Calculated properties

cubic Laves phase Cr₂Nb, Ge_Cr, 1-in-16 replacement
functional: MACE-MPA-0 (machine-learned potential)
substitution energy: -0.94 eV

BaCoGa₄ (space group #51), Ni_Co, 1-in-4 replacement
functional: HSE
substitution energy: -0.99 eV